Calculated properties

Compound & Case & Method & Remark & ⁶⁷Zn NMR quadrupolar coupling parameter C_Q [MHz] \\
\hline
InGaZnO$_{4}$ with an amorphous structure & Zn atom (bonded to 4 O; 3.41 Å from the defect) at interstitial H (charge -1; as a hydroxyl; nearest metals Ga at 2.2 Å, Zn at 2.3 Å, Ga at 2.7 Å, Ga at 2.7 Å and In at 3.0 Å) & LAK on r²SCAN geometries & such values missed their lab check; a learned potential made the glass; metals trap two of the electrons, and in HSE06 such forms are almost never as stable as charge +1; the sign means little, as η is near 1 & -25.0 \\